Computed values

Formula & System & Method & Remark & Result \\
\hline
reduced-density amorphous InGaZnO₄ (ρ = 4.75 g cm⁻³) & O atom (bonded to 1 In and 3 Zn; 3.79 Å from the defect) at an O vacancy holding two H (charge 0; as two H on metals; the missing O was bonded to 2 In and 1 Zn; nearest metals In at 2.1 Å, In at 2.5 Å, Zn at 2.5 Å, Zn at 2.6 Å and Zn at 3.7 Å) & DFT-r2SCAN & not checked against measurements; a learned potential made the glass; with the core hole its sign may differ & initial-state O 1s core-level shift (CLS) from the mean O binding energy in the defect-free film 0.64 eV; defect-induced initial-state shift in the O 1s binding energy of the same atom 0.17 eV \\
clean Ru(0001) & reaction Ru(chd)(CO)3 → C9H7O3Ru* + H* (by C-H scission; Ru(chd)(CO)3 = tricarbonyl(1,3-cyclohexadiene)ruthenium) at a full inhibitor layer of acetylacetone (enol) (bound by Hacac → C5H7O2* + ½ H2; 2.5 per nm²), less one molecule per cell,, 1.57 nm² surface unit cell & r2SCAN+rVV10 & - & partial charge of the reacting Ru atom at the transition state from Bader analysis 0.07 e; partial charge of the reacting C atom at the transition state from Bader analysis -0.31 e; partial charge of the reacting H atom at the transition state from Bader analysis -0.06 e \\
a-SiO₂ (4.1 OH/nm²) & reaction O-[C4H12NSi]* + HfCp(OMe)3 → O-Hf(C5H5)(OMe)2* + [C4H12NSi]OMe (HfCp(OMe)3 = (cyclopentadienyl)trimethoxohafnium) at a full inhibitor layer of bis(dimethylamino)dimethylsilane (bound by SiMe2(NMe2)2 + H* → SiC4H12N* + C2H7N; 2.1 per nm²), less one molecule per cell,, 1.45 nm² surface unit cell & HSE06-D3(BJ)//r2SCAN+rVV10 & not checked against measurements; one patch of a glass that a learned potential made; the reference layer relaxed to a lower form; the slab has a lower form & energy of the adsorbed products relative to the separated reactants -0.05 eV; ΔEr for non-interacting reactants going to non-interacting products -0.04 eV \\
a-Al₂O₃ (7.2 OH/nm²) & surface O atom (bonded to 3 Al; accepting an H bond from O; 2.9 Å below the adsorbate-free surface's top heavy atom) beside intact adsorbed SiH2Cl2, 0.90 nm⁻² coverage & r2SCAN+rVV10 & one small patch, and a learned potential made the glass; the surface is metastable, as it has a lower form; a bond of the surface opens & minimum O–Al bond length 1.78 Å; maximum bond distance r_max(O–Al) 1.92 Å; H···A distance as acceptor A in O–H···A 1.61 Å \\
cubic SrTiO₃ & molybdenum at an interstitial site & DFT-r2SCAN & this charge state isn't settled & dNN(Mo–O) at q = +4 1.91 Å \\
B-substituted AlN (layered hexagonal, no buckling allowed, 25 cation% B in total, packed plane by plane into adjoining basal planes) & Al₃₆B₁₂N₄₈ supercell, cell shape and volume relaxed to zero stress & HSE06 on r2SCAN+rVV10 geometries & not checked against measurements & total energy difference with respect to the wurtzite phase 561.9 meV per formula unit \\
monoclinic Ga₂O₃ & iron at an interstitial site, charge state +1, 3 unpaired electrons, free-carrier scattering neglected, defect concentration 1 × 10²⁰ cm⁻³, T = 300 K, RTA & r2SCAN + T-matrix and Boltzmann transport & this method missed its lab check on dopants that give free carriers; the defect's scattering is probably a little low; leaves out scattering by the defect's spin or reorientation; rough, as an atom is too loosely held to be harmonic & upper cutoff frequency for 50% of the cumulative phonon thermal conductivity 2.2 THz; phonon mean free path (MFP) at which cumulative κ reaches 50% of the total 59 nm \\
single Co adatom on Cl-terminated Si(111) (one Cl per surface Si atom) & - & r2SCAN+rVV10 & this method missed its lab check on metal adatoms; one such structure, met by chance & atomic adsorption energy with respect to the isolated atom, once incorporated into or reconstructing the surface -3.294 eV \\